Calculated properties

compound & space group & functional & result \\
\hline
tetragonal LiB$_{2}$PS$_{2}$ & I$\bar{4}$m2, tetragonal & GW (G0W0@r²SCAN) & calculated energy band gap 2.47 eV \\
Si: the Si(001) surface with 1 Cl, 1 Ge and 3 H added, structure a3fd1e & - & PBEsol & energy change from the start -3.58 eV \\
K2NiF4-type ZrBa$_{2}$O$_{4}$ & - & a learned potential, on slabs that it relaxed and DFT didn't & weighted surface energy ⟨γ⟩ from the Wulff construction (slabs optimised with an ML potential, not with DFT) 0.97 J m-2; percentage area of the dominant form in the equilibrium habit, from slabs optimised with a machine-learned interatomic potential and not DFT 41 %; equilibrium crystal shape (ECS) flatness (slabs relaxed by ML potential, not DFT) 1.43; elongation of the Wulff polyhedron based on surface slabs relaxed by a machine-learned force field instead of DFT 1; equilibrium morphology sphericity (slabs optimised by ML potential, not by DFT) 0.87 \\
TiBrCl & P-3m1 & r²SCAN+rVV10 & formation energy -1.58 eV per atom \\
tetragonal Cu$_{2}$BaO$_{2}$ & I4$_{1}$/amd, tetragonal & r²SCAN+rVV10 & calculated energy band gap 1.56 eV \\
MgTi2Rh & P4/nmm & r2SCAN & density 5.37 g/cm³; energy relative to competing phases 105 meV atom⁻¹; cohesive energy of the solid 4.53 eV per atom; total DOS at the Fermi energy 0.42 per eV per atom \\
rhombohedral Ba$_{3}$Li$_{2}$P$_{2}$ & R$\bar{3}$m, rhombohedral & r2SCAN & formation energy -0.91 eV per atom \\
ZnTe with dopant densities of 10^20.4 cm⁻³ for Li and 10^20.2 cm⁻³ for Al after growth at 1000 °C with anion share 0.95 & - & r²SCAN & log10 of the free hole concentration p in cm⁻³ 20.03; acceptor ionisation energy 0.0447 eV; solid solubility as log10(atoms/cm³) 20.83; supersaturation Δμ -0.184 eV \\
rhombohedral Al$_{2}$Be$_{3}$Cu & R$\bar{3}$m, rhombohedral & r2SCAN & atomic volume 10.8 Å³/atom \\
orthorhombic ScYGe$_{2}$ & Pmmn, orthorhombic & r2SCAN & calculated energy band gap 0.00 eV \\
hexagonal ZnCaSi & P$\bar{6}$m2, hexagonal & r2SCAN & atomic volume 21.4 Å³/atom \\
cubic GeSi$_{10}$N$_{12}$ & I$\bar{4}$3m, cubic & r2SCAN & bulk modulus K 195 GPa \\
Cr2MnRu3Ge2 & P-4m2 & PBEsol & formation energy -0.15 eV per atom \\
KNa(N3)2 & C2/m & PBEsol, harmonic & lowest Γ-point optical phonon frequency (PBEsol, negative if imaginary) 24 cm-1; highest zone-centre vibrational frequency in PBEsol neglecting LO–TO splitting 2229 cm-1; PBEsol frequency of the softest cell-doubling mode (negative values denote imaginary modes) 17 cm-1; most negative phonon frequency (PBEsol, 0 if no imaginary modes) 0 cm-1; ω$_{max}$ (PBEsol phonons) 2230 cm-1; average phonon frequency (PBEsol) 486 cm-1 \\
monoclinic ReTaO$_{6}$ & C2/m, monoclinic & r²SCAN+rVV10 & magnetization M 0.00 μB per atom \\
tetragonal Ni$_{2}$RbSe$_{2}$ & I4/mmm, tetragonal & PBE & magnetization M 0.00 μB per atom \\